Within DFT-r2SCAN, triclinic W₇Ba₈N₂₄S(111) surface in P1 is found to have a surface energy of 0.60 J/m2.